At the PBEsol on HSE06+D3(BJ) geometries level, the mean line of the regular O atoms inside the amorphous Al2O3 in a stack of amorphous Al2O3/monolayer WSe2 stack (remark: one small model of the interface) shows a σ of the initial-state O 1s core-level shifts over atoms of 0.43 eV.
At the r2SCAN meta-GGA level, the 84 O atoms in non-crystalline In–Ga–Zn oxide with [In]:[Ga]:[Zn] = 1:1:4 (defect-free, quenched sample 2) (remark: not checked against measurements; a learned potential made the glass) shows an rms deviation of per-atom initial-state O 1s shifts from their mean of 0.40 eV, an initial-state min(E_B) − ⟨E_B⟩ for O 1s of -0.95 eV and an initial-state E_B,max − ⟨E_B⟩ for the O 1s level of these atoms of 1.30 eV.
At the r2SCAN meta-GGA level, the 84 O atoms in non-crystalline In–Ga–Zn oxide with [In]:[Ga]:[Zn] = 1:3:6 (defect-free, quenched sample 4) (remark: not checked against measurements; a learned potential made the glass) shows an rms deviation of per-atom initial-state O 1s shifts from their mean of 0.39 eV, an initial-state min(E_B) − ⟨E_B⟩ for O 1s of -0.69 eV and an initial-state E_B,max − ⟨E_B⟩ for the O 1s level of these atoms of 0.88 eV.
At the r2SCAN meta-GGA level, the 96 O atoms in amorphous InGaZnO4 of low density (5.53 g/cm³) (defect-free, quenched sample 7) (remark: not checked against measurements; a learned potential made the glass) shows an rms deviation of per-atom initial-state O 1s shifts from their mean of 0.35 eV, an initial-state min(E_B) − ⟨E_B⟩ for O 1s of -0.74 eV and an initial-state E_B,max − ⟨E_B⟩ for the O 1s level of these atoms of 0.65 eV.
According to PBEsol on HSE06 geometries, the mean line of the regular O atoms inside the amorphous Al2O3 in a stack of β-Ga2O3(-201) capped with amorphous Al2O3 (remark: one small model of the interface; the glass has partly ordered) has a σ of the initial-state O 1s core-level shifts over atoms of 0.45 eV.
According to r2SCAN meta-GGA, the 98 O atoms in non-crystalline In–Ga–Zn oxide with [In]:[Ga]:[Zn] = 3:1:1 (defect-free, quenched sample 2) (remark: not checked against measurements; a learned potential made the glass) has an rms deviation of per-atom initial-state O 1s shifts from their mean of 0.34 eV, an initial-state min(E_B) − ⟨E_B⟩ for O 1s of -0.92 eV and an initial-state E_B,max − ⟨E_B⟩ for the O 1s level of these atoms of 0.88 eV.
At the r2SCAN meta-GGA level, the 102 O atoms in non-crystalline In–Ga–Zn oxide with [In]:[Ga]:[Zn] = 1:4:1 (defect-free, quenched sample 1) (remark: not checked against measurements; a learned potential made the glass) shows an rms deviation of per-atom initial-state O 1s shifts from their mean of 0.37 eV, an initial-state min(E_B) − ⟨E_B⟩ for O 1s of -0.86 eV and an initial-state E_B,max − ⟨E_B⟩ for the O 1s level of these atoms of 1.32 eV.
At the PBEsol on r2SCAN geometries level, the mean line of the regular O atoms 3 to 5.5 Å from the metal in the amorphous Al2O3 in a stack of Mo(110)/amorphous Al2O3/Mo(110) stack (remark: one small model of the interface; the stack has a lower, rebuilt form) shows a σ of the initial-state O 1s core-level shifts over atoms of 0.42 eV.